Calculated properties

gallium(II) telluride, 2D sheet; PBE+D3; theoretical lowest direct band-gap energy E_dir 1.696 eV